FeTeSe (Pmn21) / GGA-PBE / lattice parameter along the a axis: 3.759 Å / length of lattice vector b: 5.022 Å / lattice constant c: 6.028 Å / crystal density: 7.659 g/cm^3 / average distance from each atom to its closest neighbor: 2.452 Å / shortest interatomic contact: 2.424 Å